Task: estimate the r²SCAN+rVV10 result for the potassium silver antimonide K₃Ag₃Sb₂ (R3̄m, rhombohedral).
Answer: maximum n⁷p²/(ρv) for Brillouin scattering 3433 10⁻⁹ m² s/kg, orientation-averaged dn/dp 67.54 10⁻³ per GPa, maximum stress-optic coefficient 43.99 per TPa and max. AOFM for longitudinal acoustic waves 189.09 10⁻¹⁵ s³/kg

Task: estimate the r²SCAN+rVV10 result for the cesium silver arsenide Cs₃Ag₃As₂ (R3̄m, rhombohedral).
Answer: maximum n⁷p²/(ρv) for Brillouin scattering 1194.6 10⁻⁹ m² s/kg, orientation-averaged dn/dp 46.83 10⁻³ per GPa, maximum stress-optic coefficient 57.3 per TPa and max. AOFM for longitudinal acoustic waves 130.82 10⁻¹⁵ s³/kg

Q: What does r²SCAN+rVV10 give for Pb3O(BO3)F (Pbcm)?
A: The maximum n⁷p²/(ρv) for Brillouin scattering is 486.9 10⁻⁹ m² s/kg, the orientation-averaged dn/dp is 24.66 10⁻³ per GPa, the maximum stress-optic coefficient is 21 per TPa and the max. AOFM for longitudinal acoustic waves is 32.41 10⁻¹⁵ s³/kg.

Q: What does r²SCAN+rVV10 give for the rubidium selenide Rb₂Se₃ (Cmc2₁, orthorhombic)?
A: The maximum n⁷p²/(ρv) for Brillouin scattering is 5688 10⁻⁹ m² s/kg, the orientation-averaged dn/dp is 106.57 10⁻³ per GPa, the maximum stress-optic coefficient is 103.7 per TPa and the max. AOFM for longitudinal acoustic waves is 483.62 10⁻¹⁵ s³/kg.

Task: estimate the r²SCAN+rVV10 result for the potassium phosphide KP₈ (P2/c, monoclinic).
Answer: maximum n⁷p²/(ρv) for Brillouin scattering 9534.8 10⁻⁹ m² s/kg, orientation-averaged dn/dp 134.42 10⁻³ per GPa, maximum stress-optic coefficient 155.26 per TPa and max. AOFM for longitudinal acoustic waves 550.1 10⁻¹⁵ s³/kg

Q: What does r²SCAN+rVV10 give for RuAsTe (P21/c)?
A: The maximum n⁷p²/(ρv) for Brillouin scattering is 2218 10⁻⁹ m² s/kg, the orientation-averaged dn/dp is -14.05 10⁻³ per GPa, the maximum stress-optic coefficient is 28.25 per TPa and the max. AOFM for longitudinal acoustic waves is 59.84 10⁻¹⁵ s³/kg.

Q: What does r²SCAN+rVV10 give for the rubidium zirconium sulfide Rb₂ZrS₃ (Cmcm, orthorhombic)?
A: The maximum n⁷p²/(ρv) for Brillouin scattering is 908.2 10⁻⁹ m² s/kg, the orientation-averaged dn/dp is 29.68 10⁻³ per GPa and the max. AOFM for longitudinal acoustic waves is 65.3 10⁻¹⁵ s³/kg.

Q: What does r²SCAN+rVV10 give for Ba₄N₂HCl (R3̄m, rhombohedral)?
A: The maximum n⁷p²/(ρv) for Brillouin scattering is 1731.4 10⁻⁹ m² s/kg, the orientation-averaged dn/dp is 19.44 10⁻³ per GPa, the maximum stress-optic coefficient is 63.49 per TPa and the max. AOFM for longitudinal acoustic waves is 31.4 10⁻¹⁵ s³/kg.

Q: What does r²SCAN+rVV10 give for Ca₂HgO₂Cl₂ (C2/m, monoclinic)?
A: The maximum n⁷p²/(ρv) for Brillouin scattering is 201 10⁻⁹ m² s/kg, the orientation-averaged dn/dp is 9.89 10⁻³ per GPa, the maximum stress-optic coefficient is 24.69 per TPa and the max. AOFM for longitudinal acoustic waves is 8.41 10⁻¹⁵ s³/kg.

Task: estimate the r²SCAN+rVV10 result for Li2CaCeF8 (I-4).
Answer: maximum n⁷p²/(ρv) for Brillouin scattering 37.8 10⁻⁹ m² s/kg, orientation-averaged dn/dp 3.15 10⁻³ per GPa, maximum stress-optic coefficient 11.2 per TPa and max. AOFM for longitudinal acoustic waves 1.09 10⁻¹⁵ s³/kg

Task: estimate the r2SCAN result for rhodium(III) oxide(II).
Answer: maximum n⁷p²/(ρv) for Brillouin scattering 1017 10⁻⁹ m² s/kg, orientation-averaged dn/dp -6.95 10⁻³ per GPa, maximum stress-optic coefficient 24.63 per TPa and max. AOFM for longitudinal acoustic waves 43.28 10⁻¹⁵ s³/kg

Task: estimate the r²SCAN+rVV10 result for BeHI (Cmc2₁, orthorhombic).
Answer: maximum n⁷p²/(ρv) for Brillouin scattering 972 10⁻⁹ m² s/kg, orientation-averaged dn/dp 64.68 10⁻³ per GPa, maximum stress-optic coefficient 24.76 per TPa and max. AOFM for longitudinal acoustic waves 153.47 10⁻¹⁵ s³/kg

Q: What does r²SCAN+rVV10 give for the rubidium sodium niobium oxide RbNa₂Nb₃O₉ (Amm2, orthorhombic)?
A: The maximum n⁷p²/(ρv) for Brillouin scattering is 1314.2 10⁻⁹ m² s/kg, the orientation-averaged dn/dp is 9.44 10⁻³ per GPa and the max. AOFM for longitudinal acoustic waves is 23.76 10⁻¹⁵ s³/kg.

Task: estimate the r²SCAN+rVV10 result for NASICON lithium titanium phosphate.
Answer: maximum n⁷p²/(ρv) for Brillouin scattering 58.7 10⁻⁹ m² s/kg, orientation-averaged dn/dp 0.49 10⁻³ per GPa, maximum stress-optic coefficient 6.8 per TPa and max. AOFM for longitudinal acoustic waves 0.75 10⁻¹⁵ s³/kg

Task: estimate the r²SCAN+rVV10 result for the magnesium ruthenium hydride Mg₂RuH₄ (Cmcm, orthorhombic).
Answer: maximum n⁷p²/(ρv) for Brillouin scattering 189 10⁻⁹ m² s/kg, orientation-averaged dn/dp 3.23 10⁻³ per GPa, maximum stress-optic coefficient 10.3 per TPa and max. AOFM for longitudinal acoustic waves 2.88 10⁻¹⁵ s³/kg

Task: estimate the r²SCAN+rVV10 result for the potassium sodium indium phosphide K₂NaInP₂ (Ibam, orthorhombic).
Answer: maximum n⁷p²/(ρv) for Brillouin scattering 83.3 10⁻⁹ m² s/kg, orientation-averaged dn/dp -7.71 10⁻³ per GPa, maximum stress-optic coefficient 26.15 per TPa and max. AOFM for longitudinal acoustic waves 20.15 10⁻¹⁵ s³/kg